First-principles data

Q: What does r²SCAN on HSE06 geometries give for Ca on Hf's site next to Ti on Hf's site in monoclinic HfO2 [P21/c] (charge -1, spin 1/2, about C1 symmetry, nucleus: Hf with 7 O at 2.04 to 2.21 Å, 2.17 Å from the atom with the most spin) (remark: this charge is never the stable one; the isotropic part lacks core polarization)?
A: The isotropic component of the ¹⁷⁷Hf hyperfine tensor is -10.9 MHz and the ¹⁷⁷Hf dipolar HFC A_dip (A∥ = A_iso + 2A_dip) is -0.53 MHz.